Computed values

| Formula | Space group | Theory | Remark | ΔEf [eV per atom] | measured |
|---|---|---|---|---|---|
| Sr4Al5Cd | Amm2 | PBEsol | - | -0.2 | - |
| ordered Li3As0.5Sb0.5 | P-6m2 | RPA@r²SCAN | doubtful: it includes the strain energy of another functional's geometry | -0.8 | - |
| Ti2Cr2C3N | R-3m | PBEsol | - | -0.7 | - |
| NiWSb2 | P63/mmc | SCAN | doubtful: it includes the strain energy of another functional's geometry | 0.2 | - |
| Ba4CaO5 | I4/m | PBEsol+D3 | - | -2.9 | - |
| CsSnTe2 | I4/mcm | PBEsol | - | -0.6 | - |
| Ca3SiN3 | R-3 | PBEsol+D3(BJ) | doubtful: it includes the strain energy of another functional's geometry | -1.5 | - |
| Sc5PdIn4 | P4/mmm | r2SCAN | - | -0.6 | - |
| MgAlInGeO6 | R3 | r²SCAN+rVV10 | - | -2.5 | - |
| Ni5Si | P-62m | r2SCAN | doubtful: it includes the strain energy of another functional's geometry | -0.2 | - |
| Au8Zn2Al | C2/m | r2SCAN | - | -0.2 | - |
| C6H2Ga2Cl2O4 | P-1 | r²SCAN+D3(BJ) | - | -0.7 | - |
| Nb2CrN3 | I4/mmm | PBEsol | - | -1.0 | - |
| Mg2Cd5STe6 | Cm | PBEsol | - | -0.5 | - |
| Y2SnTe4 | Cm | HSE06 | - | -1.2 | - |
| Pt3Cu4Sn | C2/m | optPBE-vdW | doubtful: it includes the strain energy of another functional's geometry | -0.2 | - |
| RbAg3I6 | Cmmm | WC | doubtful: it includes the strain energy of another functional's geometry | -0.6 | - |
| FeNi2Ga | P4/mmm | HSE06 | doubtful: it includes the strain energy of another functional's geometry | -0.3 | - |
| Ni2SiSe4 | Fd-3m | r2SCAN | - | -0.3 | - |
| Pt2Li | Fd-3m | LDA | - | -0.4 | - |
| SbRhF6 | R-3 | SevenNet-l3i5 (machine-learned potential) | - | -1.9 | - |
| Fe2Si (diiron silicide) | P-3m1 | PBEsol | - | -0.5 | Fe2Si (phase not stated): formation enthalpy -0.269 eV/atom |
| Au5PS4Cl2 | Cm | PBEsol | - | -0.1 | - |
| Cu2ZnTiS2Se2 | Fmm2 | HSE06 | - | -0.8 | - |
| CaFeIrGe2 | I-4m2 | PBEsol | - | -0.5 | - |
| BaSrYFeO6 | F-43m | r2SCAN | - | -2.7 | - |
| RuPt2NiAl4 | Cmmm | r2SCAN | - | -0.9 | - |
| VAl8 | I4/mmm | SevenNet-0 (machine-learned potential) | - | -0.1 | - |
| HfZrSnS6 | P3m1 | r2SCAN | - | -1.0 | - |
| K2HfClBr5 | I4mm | PET-MAD-S 1.6 (machine-learned potential) | - | -2.0 | - |
| CsCuBr2 | P4/nmm | PBEsol+D3(BJ) | - | -1.3 | - |
| Li2UO4 | Cmmm | PBEsol | - | -2.6 | Li2UO4 (α, Pnma): formation enthalpy -463.31 kcal/mol (298 K, solution-reaction calorimetry) |